Simulation summary

Compound	Symmetry	System	Method	Remark	Result
alpha-quartz SiO2	P3221	Zr on Si's site next to a vacancy of O, charge +2, atom: O with 1 Si at 1.62 Å and 1 Zr at 1.94 Å, 1.9 Å from the defect	PBEsol ΔSCF on r2SCAN geometries	such values missed their lab check; an unsure alignment	O 1s core-level binding energy shift from the defect-free crystal 0.43 eV
Cr adatom on free-standing single-layer 1H-MoS₂ with a 21.8° tilt boundary of 5- and 7-fold rings containing Mo-Mo bonds	-	-	rev-vdW-DF2 on r2SCAN+rVV10 geometries	not checked against measurements; assumes that the spin changes freely; leaving the opening costs more	activation energy for penetration of the sheet from the site where it lands 0.49 eV
electron-induced loss of a singly charged oxygen cation from gas-phase ZrOBr₂ leaving neutral ZrBr₂ and 2 free electrons	-	-	PBE0-D3(BJ)//ωB97X-D3(BJ)	not checked against measurements	thermochemical onset at 0 K 21.22 eV
gas-phase negative ion formation via e⁻ + MnO₂Cl → MnOCl⁻ + O	-	-	r2SCAN-D4//ωB97X-D3(BJ)	not checked against measurements; a ground state's spin is unsure	thermochemical onset at 0 K 1.98 eV
3C-SiC	F4̄3m, cubic	O–P defect pair (O_C–P_Si), in its lowest form at each charge	HSE06	the pair may not be bound; not checked against measurements	V_rel (q = +2, EF = VBM) -0.5 Å³; charge-state +2 relaxation volume, Fermi level pinned to the conduction band edge -1.4 Å³; linear strain dependence of the formation energy under in-plane biaxial tension on (001), defect charge +2, Fermi level pinned at the valence band edge 10 meV/%; rate of change of the formation energy with uniaxial-stress tensile strain along [110], q = +2, Fermi energy at the valence band edge, lowest value over orientations -61 meV/%; max. dE_f/dε over orientations (uniaxial stress ∥ [110], tensile ε > 0, q = +2, EF = E_VBM) 72 meV/%
Zn and Ti co-doped wurtzite Al₀.₆₇Sc₀.₃₃N (4.17% and 4.17% of cation sites, respectively)	-	stress-free, one quasi-random Al28Sc16Ti2Zn2N48 cell	LDA	the same calculation in r2SCAN+rVV10 missed its lab check	thickness-extensional coupling factor squared, k_t² 30.2 %
the aqueous reaction Si(NH2)(NHSiH3)3 + H2SO4 → NH3 + Si(NHSiH3)3(OS(O)2(OH))	-	undissociated molecules at 1 mol/L in pure water, no explicit solvent	r2SCAN-D4/SMD//B3LYP-D4	checked against only a few measurements	Gibbs free energy change for the reaction at 25 °C -78.1 kJ mol⁻¹
carbon-depositing step CCHCHCHC* → CHCHCHC* + C* on mixed aluminum/scandium-terminated Al₃Sc(111)	-	-	harmonic transition-state theory on rev-vdW-DF2	this method missed its lab check on barriers	base-10 logarithm of the forward reaction rate constant in s⁻¹ at 200 °C -0.2; base-10 logarithm of the forward reaction rate constant in s⁻¹ at 300 °C 2.1; base-10 logarithm of the forward reaction rate constant in s⁻¹ at 400 °C 3.7